Calculated properties

BaSnHgO2Cl2 in Cm by DFT (r2SCAN) → Hill shear modulus 15.11 GPa, modulus of elasticity (Hill average) 39.37 GPa, polycrystalline Poisson's ratio ν (Hill average) 0.303, longitudinal wave velocity of the polycrystalline aggregate 3.053 km/s, polycrystalline transverse sound velocity 1.624 km/s
ordered Al0.25In0.75P in Cm by DFT (r2SCAN) → Hill shear modulus 37.53 GPa, modulus of elasticity (Hill average) 96.11 GPa, frequency of the highest optical mode at Γ in the computed cell 397.0 cm⁻¹, mixing energy relative to InP and AlP in the P63mc structure 16.95 meV per atom, polycrystalline Poisson's ratio ν (Hill average) 0.281, empirically predicted hardness H_V 5.667 GPa